Janus 2H MoSSe monolayer (no substrate) with substitutional F_S / HSE06 (remark: not checked against measurements) / formation energy when neutral (from F2 gas and α-S): -0.24 eV
α-cristobalite SiO2(101) with 4.9 single silanols per nm², N atom (in C8H23N4Ta; bonded to 2 C and Ta) of the adsorbed product of the step O-Ta(NMe2)4* + H → O-Ta(NMe2)3(NMeCH2)* + H2 (earlier: Ta(NMe2)5 binds at O-H and loses NMe2 as HNMe2), coverage 0.61 per nm² / r2SCAN on r2SCAN+rVV10 geometries (remark: the product may have lower forms) / Bader charge of N (ground state): -1.32 e / Bader charge of N (with the core hole, counting its charge): -1.25 e / adsorbate's gain of Bader electrons with the core hole (which overstates the charge transfer): 0.14
iron (Fe) [Im3̄m, No. 229], cleavage fracture along a (110) sheet of H_i defects, 4.55 H per nm² or 1 per 4 primitive cells of the plane, neutral cell, cut between atomic planes 1.97 Å apart / PBEsol / largest atomic magnetic moment (at a rigid opening of 2.2 Å): 2.56 μB / largest atomic magnetic moment (rigidly separated, far apart): 2.55 μB
bilayer with PtSe₂ below and ZrSSe above, AbC BaC stacking, ZrSSe layered S-Zr-Se from the bottom, sites lettered from the bottom, anions in capitals, strained to a common lattice / r2SCAN+rVV10 (remark: not checked against measurements) / energy relative to AbC AcB stacking: -15.48 meV per unit cell / interlayer spacing between the facing atomic planes: 3.073 Å / electrostatic potential step (vacuum above minus below): -40.1 mV / interlayer shear mode of rigid layers: 15.1 cm-1 / interlayer breathing mode of rigid layers: 30.7 cm-1 / electron transfer from the lower layer to the upper: 0.03 ×10¹² cm⁻²
aluminum nitride (AlN), lithium–yttrium complex (Li_Al–Y_Al), in its lowest form at each charge / DD-r2SCAN (remark: not checked against measurements) / lowest principal value of the elastic dipole (positive if it expands the crystal) (charge -2, Fermi level at the valence band top): 0.5 eV / middle principal value of the elastic dipole (positive if it expands the crystal) (charge -2, Fermi level at the valence band top): 34.2 eV / highest principal value of the elastic dipole (positive if it expands the crystal) (charge -2, Fermi level at the valence band top): 35.3 eV
monoclinic-phase (P21/c) HfO₂ (001) capacitor with shorted O-terminated RuO₂(100) top and bottom electrodes, 8 cation planes thick, clamped to the polar phase's lattice, twofold axis a along the polar phase's long axis, rutile RuO2 strained to fit the film, single domain / HSE06 band edges on the r2SCAN+rVV10 line-up (remark: this method missed its lab check; an electrode reconstructed; an interface reacted) / electron barrier (mean of both interfaces): 3.47 eV / hole barrier (mean of both interfaces): 2.28 eV
bare CoSi2(111), ending in a Si-Co-Si trilayer, Br atom (bonded to Si and Co of the surface; one of 2 alike) of reacted SiBr4 (split into Br2Si (on Co and Si) and 2 × Br (on Co and Si)), coverage 0.91 per nm² / r2SCAN ΔSCF on r2SCAN+rVV10 geometries (remark: its lab check passed, but had no case like this; other products may be lower) / core-level Br 3d5/2 binding energy (from the Fermi level, calibrated to one measured line): 68.91 eV
regular C-C bond with added H and OH near the interface of SiO2 on the polar faces of 4H-SiC (model 4), 1.1 Å into the 4H-SiC from interface 1, the Si face, (0001), of 4H-SiC against SiO2 / TASK (remark: one site in one model; a lower structure may be missing; the defect moves or rebonds away from this site; its depth differs with its charge; the same calculation in HSE06 missed its lab check) / transition level above valence band of 4H-SiC (+1/0): 0.69 eV
H loss from adsorbed CH₃CH(CH₃)OH to give CH₃C(CH₃)OH* and H* on Rh(111) after preadsorption of 1.9 C5H5 per nm², 1.57 nm² cell / rev-vdW-DF2 / C-H distance in the transition state (breaking bond): 1.57 Å / magnitude of the transition state's imaginary frequency (rigid slab): 872 cm-1 / net Bader charge on the adsorbate in the transition state: -0.03 e / zero-point correction to the forward barrier: -0.19 eV
cluster-model (Si10, H-capped, (100)-like) edge SiHF-Si bond under oxidation by H₂O₂ with HCl in aqueous solution, 3 further explicit waters, etchant at 1 mol/L, its parts already together, one-step oxidation / r2SCAN-D4/SMD//B3LYP-D4 (remark: this method missed its lab check; the change with temperature is unreliable) / log10 of the Eyring rate per bond in s⁻¹ (80 °C, 1 mol/L of preassociated etchant): 3.0
tetragonal P42/nmc ZrO₂, clamped to the polar phase's (011) plane at +1% biaxial strain, in its own lowest orientation / HSE06 on r2SCAN+rVV10 geometries (remark: not checked against measurements) / highest filled level relative to the polar Pca21 film's (aligned at the anions): -0.13 eV / lowest empty level relative to the polar Pca21 film's (aligned at the anions): 0.11 eV
a single F adatom on bare InP(110) / rev-vdW-DF2 (remark: not checked against measurements) / adsorption energy from the free atom (negative if bound): -3.504 eV